Compound; Space group; Method; Remark; Result
NbTa2N3; P-62c; WC; -; electronic DOS in a window of about ±0.4 eV centered on the Fermi energy 0.122 states/eV per atom
VZrO4; Pc; LDA; -; "electronic DOS in a window of about ±0.4 eV centered on the Fermi energy 0.385 states/eV per atom; spin polarization near EF 93.06 %; maximum site-projected spin moment 0.955 Bohr magnetons"
Ga4YSr; F-43m; PBEsol; -; "electronic DOS in a window of about ±0.4 eV centered on the Fermi energy 0.486 states/eV per atom; ω_max(Γ) of the simulation cell 220.9 1/cm"
InAs; P63/mmc; HSE06; -; "electronic DOS in a window of about ±0.4 eV centered on the Fermi energy 0.334 states/eV per atom; ω_max(Γ) of the simulation cell 168.3 1/cm"
ZnPd2V; Fmmm; LDA; -; "electronic DOS in a window of about ±0.4 eV centered on the Fermi energy 0.893 states/eV per atom; maximum site-projected spin moment 1.467 Bohr magnetons"
VNbHfN3; P312; HSE06; -; "electronic DOS in a window of about ±0.4 eV centered on the Fermi energy 0.219 states/eV per atom; spin polarization near EF -67.70 %; maximum site-projected spin moment 1.821 Bohr magnetons"
CuBaO2; Cmmm; HSE06; -; electronic DOS in a window of about ±0.4 eV centered on the Fermi energy 0.149 states/eV per atom
V2NbTa4; Cmmm; TPSS; -; electronic DOS in a window of about ±0.4 eV centered on the Fermi energy 0.991 states/eV per atom
Ag2BeGeTe4; I-42m; rVV10; -; electronic DOS in a window of about ±0.4 eV centered on the Fermi energy 0.345 states/eV per atom
rutile WO2; P4_2/mnm; PBEsol; -; "electronic DOS in a window of about ±0.4 eV centered on the Fermi energy 0.268 states/eV per atom; ω_max(Γ) of the simulation cell 742.3 1/cm"
In3NPSb; P1; HSE06; -; electronic DOS in a window of about ±0.4 eV centered on the Fermi energy 0.069 states/eV per atom
MnY2Mg3; P4/mmm; PBEsol; -; "electronic DOS in a window of about ±0.4 eV centered on the Fermi energy 0.977 states/eV per atom; spin polarization near EF -12.90 %; maximum site-projected spin moment 3.772 Bohr magnetons"
ScCuAl2; C2/m; HSE06; -; "electronic DOS in a window of about ±0.4 eV centered on the Fermi energy 0.420 states/eV per atom; ω_max(Γ) of the simulation cell 361.8 1/cm"
Sn2Ni3Cu3; Fmmm; HSE06; -; "electronic DOS in a window of about ±0.4 eV centered on the Fermi energy 0.364 states/eV per atom; ω_max(Γ) of the simulation cell 237.8 1/cm"
VZr5C2N4; P-6m2; r2SCAN; -; electronic DOS in a window of about ±0.4 eV centered on the Fermi energy 0.281 states/eV per atom
MoTiSi; Ima2; r2SCAN; -; "electronic DOS in a window of about ±0.4 eV centered on the Fermi energy 0.710 states/eV per atom; ω_max(Γ) of the simulation cell 467.2 1/cm; ΔE_mix vs. I4/mcm Ti2Si and I4/mcm Mo2Si -60.73 meV atom⁻¹"
A15 Mo3Al; Pm-3n; PBEsol; -; "electronic DOS in a window of about ±0.4 eV centered on the Fermi energy 0.430 states/eV per atom; ω_max(Γ) of the simulation cell 353.1 1/cm"
Hf2ScLuGe8; Cm; r2SCAN+SOC; -; electronic DOS in a window of about ±0.4 eV centered on the Fermi energy 0.274 states/eV per atom
Al6Ir4NbTa; I4/mmm; r2SCAN; -; electronic DOS in a window of about ±0.4 eV centered on the Fermi energy 0.235 states/eV per atom
AlZn2V; C2/m; AM05; -; electronic DOS in a window of about ±0.4 eV centered on the Fermi energy 0.423 states/eV per atom
Ag6CuNiIn4; Cm; HISS; doubtful; electronic DOS in a window of about ±0.4 eV centered on the Fermi energy 0.226 states/eV per atom
Sn2SiGe4C; Cm; r2SCAN; -; "electronic DOS in a window of about ±0.4 eV centered on the Fermi energy 0.137 states/eV per atom; ω_max(Γ) of the simulation cell 540.0 1/cm; ΔE_mix vs. Cmm2 Sn2Si5C and Cmm2 Sn2Ge5C -16.60 meV atom⁻¹"
Pt2Hf; Fmmm; PBEsol; -; electronic DOS in a window of about ±0.4 eV centered on the Fermi energy 0.650 states/eV per atom
In2Zn2SrBa; Cm; r2SCAN; -; "electronic DOS in a window of about ±0.4 eV centered on the Fermi energy 0.547 states/eV per atom; ω_max(Γ) of the simulation cell 146.3 1/cm; ΔE_mix vs. C2/m BaZnIn and C2/m SrZnIn 7.948 meV atom⁻¹"